{"compound": "WC-type TaC(11-20) surface", "space_group": "#187", "system": "7.6 Å film", "method": "r2SCAN+SOC", "remark": "doubtful: it includes the strain energy of another functional's geometry", "E_surf [J m-2]": 2.69, "expt.": "TaC (phase not stated): mean surface energy = 1.29 J/m² (1373 K)"}